Computed values

scalar-relativistic MP2 predicts that a neutral Y atom interacting with a neutral Ru atom in vacuum (lowest state identified, atoms colliding head-on, vs. initial relative kinetic energy) (remark: not checked against measurements; far from CCSD(T), as second order isn't enough) has a r_min(E = 10 eV) of 1.470 angstrom and a r_min(E = 30 eV) of 1.326 angstrom.